Simulation summary

* IrRb2Cs2O4 [C2/m]: DFT-HSE06 calculated minimum vertical gap between the valence and conduction bands 2.38 eV
* CeSeCl [P21/c]: r2SCAN+rVV10 minimum Ce–Cl interatomic distance 2.92 angstrom, minimum Ce–Se interatomic distance 2.93 angstrom
* SnPb2GeS5 [Cmc21]: r2SCAN+rVV10 EFG V_zz (Sn) -11.9 ×10²¹ V/m², quadrupole asymmetry parameter for tin 0.04, EFG V_zz (Ge) -8.14 ×10²¹ V/m², quadrupole asymmetry parameter for germanium 0.64, magnitude of e²qQ/h at the Ge site 38.6 MHz, maximum germanium nuclear quadrupole resonance (NQR) frequency 6.21 MHz
* AlBiSr2Se5 [Cmc21]: r2SCAN+rVV10 average volume per atom 27 A^3/atom
* Rb3SrB2O6 [P-3m1]: DFT-r2SCAN real dielectric function ε_1(633 nm) 2.0, imaginary part of the dielectric constant at a wavelength of 633 nm 0.01
* ZnTcF6 [P-31c]: DFT-r2SCAN formation enthalpy -2.5 eV/atom
* SnPdCa [Pnma]: DFT-r2SCAN lightness in the CIE L*a*b* color space 72, CIE 1976 a* coordinate 7, colour coordinate b* -5, C* (CIELAB color) 8
* In2Zr5Ge2 [Cmce]: DFT-r2SCAN R(450 nm) 47 %, R(550 nm) 49 %, R(633 nm) 49 %, R(650 nm) 50 %
* RuCs2Br2F4 [Fmmm]: r2SCAN+rVV10 shifted to the HSE06 gap refractive index along the a axis at 589 nm 2.12, RI at 589 nm (along b) 1.74, refractive index along the c axis at 589 nm 1.70
* FeIr3Al4 [I4/mmm]: DFT-r2SCAN ⟨q_Bader⟩(Fe) -0.93 e, ⟨q_Bader⟩(Ir) -2.67 e, ⟨q_Bader⟩(Al) 2.24 e
* ZnNb4Ta [P4/mmm]: DFT-r2SCAN R(450 nm) 54 %, R(550 nm) 60 %, R(633 nm) 61 %, R(650 nm) 62 %
* C18H8F6N2 [P21/c]: r2SCAN+rVV10 shifted to the HSE06 gap direct absorption onset at α = 1 μm⁻¹ 3.06 eV, calculated absorption onset relative to the band gap 0.00 eV, direct absorption onset at α = 10 μm⁻¹ 3.08 eV, direct contribution to the absorption coefficient at 589 nm 0.00 per μm, ideal solar cell efficiency for a 0.5 μm thick absorber with direct absorption only 3.7 %